Computed values

crystal & space group & case & theory & result \\
\hline
Hf₃W₃Ga₂ & R32, #155 & (0001) plane strained biaxially by +1.5%, remaining dimensions unchanged & RPBE & mean density of states in a window of roughly ±0.2 eV centred on EF 1.007 states/eV per atom \\
TaNb₂ & Fmmm, #69 & (001) plane strained biaxially by -2.4%, remaining dimensions unchanged & revPBE & mean density of states in a window of roughly ±0.2 eV centred on EF 1.400 states/eV per atom; Fermi velocity averaged over the Fermi surface 4.781 10⁵ m/s \\
delta2-molybdenum mononitride & - & - & rSCAN & mean density of states in a window of roughly ±0.2 eV centred on EF 0.460 states/eV per atom; Fermi velocity averaged over the Fermi surface 7.063 10⁵ m/s \\
PdPt₂NiSi₄ & Pm, #6 & 8 GPa & LAK & mean density of states in a window of roughly ±0.2 eV centred on EF 0.243 states/eV per atom \\
TaNbCN & Pm, #6 & -3% uniaxial deformation along [100] & DFT (PBEsol) & mean density of states in a window of roughly ±0.2 eV centred on EF 0.596 states/eV per atom; strain energy 5.841 meV atom⁻¹; σ (uniaxial, tension positive) -4.295 GPa \\
NiMo₃ & P2/m, #10 & using the WMo₃ cell parameters & DFT (PBE) & mean density of states in a window of roughly ±0.2 eV centred on EF 1.090 states/eV per atom; Fermi velocity averaged over the Fermi surface 2.952 10⁵ m/s \\
SbGaP2 & P-4m2 & - & DFT (PBE) & mean density of states in a window of roughly ±0.2 eV centred on EF 0.446 states/eV per atom; Fermi velocity averaged over the Fermi surface 5.191 10⁵ m/s \\
In₂GaP₂Sb & I4mm, #107 & using the In₂GaAs₂Sb cell parameters & DFT (PBE) & mean density of states in a window of roughly ±0.2 eV centred on EF 0.604 states/eV per atom \\
ZnCu₂P₂ & I4/mmm, #139 & using the LiCu₂P₂ cell parameters & PBE+D3(BJ) & mean density of states in a window of roughly ±0.2 eV centred on EF 0.296 states/eV per atom \\
MoZrS4 & Cmmm & - & PW91 & mean density of states in a window of roughly ±0.2 eV centred on EF 0.778 states/eV per atom \\
niobium diselenide (NbSe₂) & - & 2D form, under an in-plane biaxial strain of +2.4% & DFT (PBEsol) & mean density of states in a window of roughly ±0.2 eV centred on EF 0.911 states/eV per atom; strain energy 14.12 meV atom⁻¹; mean normal membrane stress (tension positive) 2.788 N/m \\
Nb₂CSn MAX phase & P6₃/mmc, #194 & - & DFT-LDA & mean density of states in a window of roughly ±0.2 eV centred on EF 0.440 states/eV per atom \\